Zr6PtPd (space group Pm-3, no. 200) by r²SCAN+SOC → energy of formation -0.46 eV per atom
La2CuSi (space group Pmmm, no. 47) by MACE-MPA-0 (machine-learned potential) (remark: doubtful: it relaxed to a cell whose proportions differ from the given one's by over 8%) → energy of formation -0.34 eV per atom
InBNAs (space group R3m) by r2SCAN meta-GGA → energy of formation 0.17 eV per atom
In5PAs3Sb (space group Imm2, no. 44) by r²SCAN+D3(BJ)-ATM → energy of formation -0.32 eV per atom
Sc2TiInO (space group P4/mmm, no. 123) by DFT-LDA (remark: doubtful: it includes the strain energy of another functional's geometry) → energy of formation -1.59 eV per atom
BaPbS2 (space group Pm, no. 6) by PBEsol+D3 → energy of formation -1.59 eV per atom
ScRh2PtB (space group P4/mmm, no. 123) by OFR2 → energy of formation -0.79 eV per atom
Mg2CdZnTe4 (space group P-42m) by r²SCAN+D3(BJ)-ATM → energy of formation -0.78 eV per atom
Ti3MoRu2 (space group P4/mmm) by DFT-LDA (remark: doubtful: it includes the strain energy of another functional's geometry) → energy of formation -0.51 eV per atom
CsBiS2 (space group R3m, no. 160) by RPA@r²SCAN (remark: doubtful: it includes the strain energy of another functional's geometry) → energy of formation -0.96 eV per atom
AgCuPbSiTe4 (space group I-4, no. 82) by DFT (PBEsol) → energy of formation -0.05 eV per atom
InGa3As4 (space group Pmm2, no. 25) by WC (remark: doubtful: it includes the strain energy of another functional's geometry) → energy of formation -0.27 eV per atom